r2SCAN+D3(BJ)-ATM predicts that NaAlP2Se6 in C2, no. 5 has an enthalpy of formation of -0.59 eV per atom.
rVV10 predicts that MgSn in Pm-3m, no. 221 (remark: doubtful: it includes the strain energy of another functional's geometry) has an enthalpy of formation of -0.06 eV per atom.
rMS-RPBEl predicts that Li2LuBiTe4 in P2/m, no. 10 has an enthalpy of formation of -0.89 eV per atom.
hybrid DFT (HSE06) predicts that K4Pd2S5O in Cm, no. 8 has an enthalpy of formation of -0.63 eV per atom.
DFT-LDA predicts that Zr4In2BO in P-3m1 (remark: doubtful: it includes the strain energy of another functional's geometry) has an enthalpy of formation of -1.03 eV per atom.
PET-OMat-S (machine-learned potential) gives Hf4Nb4InGa in Cmmm, no. 65 an enthalpy of formation of -0.16 eV per atom.
hybrid DFT (HSE06) gives Mg3HfZr2Ir3Al3 in Imm2, no. 44 an enthalpy of formation of -0.78 eV per atom.
r2SCAN+D3(BJ) predicts that Sc3Se2O2 in C2/m has an enthalpy of formation of -2.62 eV per atom.
vdW-DF-cx gives CaZnSn in P4/nmm, no. 129 an enthalpy of formation of -0.52 eV per atom.
GAM gives LuCoH6 in R-3m, no. 166 an enthalpy of formation of 0.05 eV per atom.
SevenNet-0+D3(BJ) (machine-learned potential) gives Ag2AlInSeS3 in P1, no. 1 an enthalpy of formation of -0.60 eV per atom.
TPSS gives Pb3GeO6 in R-3, no. 148 (remark: doubtful: it includes the strain energy of another functional's geometry) an enthalpy of formation of -1.17 eV per atom.
rSCAN gives YRhTe in F-43m, no. 216 an enthalpy of formation of -1.26 eV per atom.
DFT-LDA gives niobium monoselenide in P63/mmc, no. 194 an enthalpy of formation of -0.70 eV per atom.
DFT (r2SCAN) gives Al2Se2Te in Immm an enthalpy of formation of -0.65 eV per atom.
vdW-DF-cx gives ScAlO3 in Pmc21 (remark: doubtful: it includes the strain energy of another functional's geometry) an enthalpy of formation of -3.49 eV per atom.
SCAN gives PtPd3 in Cmmm, no. 65 an enthalpy of formation of -0.03 eV per atom.
DFT (PBEsol) gives Nb3Zn in Pm-3m, no. 221 an enthalpy of formation of 0.03 eV per atom.
DFT-LDA predicts that Mg3ZnSe4 in Cm has an enthalpy of formation of -1.03 eV per atom.
DFT (r2SCAN) gives TaZn2Al in P4/mmm, no. 123 an enthalpy of formation of -0.21 eV per atom.
rVV10 gives Zr2AgAuZn2 in P-6m2, no. 187 (remark: doubtful: it includes the strain energy of another functional's geometry) an enthalpy of formation of -0.31 eV per atom.
SevenNet-l3i5 (machine-learned potential) predicts that HfTiZn4 in Pmmm, no. 47 has an enthalpy of formation of -0.26 eV per atom.
DFT (r2SCAN) gives Ti2MnFeRu4 in I4/mmm, no. 139 an enthalpy of formation of -0.44 eV per atom.
DFT (r2SCAN) gives Rh2Pd3 in I4/mmm, no. 139 an enthalpy of formation of 0.10 eV per atom.
DFT (PBEsol) predicts that ErCoZn in Imma, no. 74 has an enthalpy of formation of -0.24 eV per atom.
SCAN predicts that Ta3Ti2CN4 in P-6m2, no. 187 has an enthalpy of formation of -1.17 eV per atom.
rVV10 gives Y3BiS4Se2 in Pm, no. 6 an enthalpy of formation of -1.66 eV per atom.
hybrid DFT (HSE06) predicts that CsAgS in P63/mmc has an enthalpy of formation of -0.72 eV per atom.
hybrid DFT (HSE06) gives Ti2NbC2Si in P-6m2, no. 187 an enthalpy of formation of -0.88 eV per atom.
DFT (PBEsol) gives CsNaAu2F8 in Imm2, no. 44 an enthalpy of formation of -1.69 eV per atom.
r2SCAN-L gives Pb3Se4 in Pbam, no. 55 an enthalpy of formation of -0.44 eV per atom.
DFT (r2SCAN) gives Al2NP in Pmc21, no. 26 an enthalpy of formation of -1.01 eV per atom.